First-principles data

compound; space group; system; functional; D(E) averaged from about 0.2 eV below to about 0.2 eV above EF [states/eV per atom]
tetragonal intermetallic Ag5Al; P4/mmm, #123; under 1.5 GPa; MS-B86bl; 0.283